Simulation summary

GGA-PBEsol predicts that Ge5Si (Imm2) (+1% (001) biaxial strain, out-of-plane dimension fixed) has an energy relative to the unstrained cell of 2.243 meV/atom and a mean in-plane stress, positive in tension of 1.632 GPa.
LDA gives SnBi4Te7 (P-3m1) (+1.5% biaxial strain parallel to (0001)) an energy relative to the unstrained cell of 3.257 meV/atom and a mean in-plane stress, positive in tension of 1.041 GPa.
PET-OMat-S (machine-learned potential) gives Ag2PbGeTe4 (Ama2) (-1.6% biaxial strain parallel to (001)) an energy relative to the unstrained cell of 2.061 meV/atom and a mean in-plane stress, positive in tension of -0.653 GPa.
r²SCAN gives rock salt tantalum carbide (+3% strain applied along the [001] axis) (remark: doubtful) an energy relative to the unstrained cell of 21.26 meV/atom.
rigid-ion Morse (force field) gives cubic barium titanate (Pm-3m) (+3% biaxial strain parallel to (001)) an energy relative to the unstrained cell of 13.70 meV/atom and a mean in-plane stress, positive in tension of 5.479 GPa.
PET-OMAD-S (machine-learned potential) predicts that YCr6Ge6 (P6/mmm) (+1% strain applied along the [0001] axis) has an energy relative to the unstrained cell of 1.348 meV/atom and a uniaxial stress, positive in tension of 3.154 GPa.
rigid-ion Morse (force field) gives SnGeO4 (Pmn21) (-2% biaxial strain parallel to (010)) an energy relative to the unstrained cell of 10.68 meV/atom and a mean in-plane stress, positive in tension of -8.193 GPa.
GFN1-xTB (tight binding) predicts that Al4P3As (Amm2) (+2.4% strain applied along the [010] axis) has an energy relative to the unstrained cell of 3.427 meV/atom and a uniaxial stress, positive in tension of 2.077 GPa.